{"compound": "amorphous InGaZnO4 of low density (4.75 g/cm³)", "system": "O atom (bonded to 1 In and 2 Ga; 2.85 Å from the defect) at an O vacancy (charge 0; the missing O was bonded to 2 In and 1 Ga; nearest metals Ga at 1.6 Å, In at 1.8 Å, In at 2.4 Å, Ga at 3.4 Å and In at 3.6 Å)", "method": "HSE06 on r2SCAN geometries", "remark": "such values missed their lab check; a learned potential made the glass", "NQCC C_Q for ¹⁷O [MHz]": 5.38}